Computed values

regular Si–Si bond with an extra H near the interface of SiO2 on Si0.75Ge0.25(001) strained to the silicon lattice, Si0.75Ge0.25 side of interface 1, d = 1.5 Å by r2SCAN meta-GGA (remark: one site in one model; the passivant doesn't stay bonded at the defect; the defect moves or rebonds away from this site; this method missed its lab check) → Ge-H bond length (charge state 0) 1.588 Å, harmonic Ge-H stretch wavenumber (charge state 0) 1581 cm-1, harmonic Ge-D stretch wavenumber (charge state 0) 1126 cm-1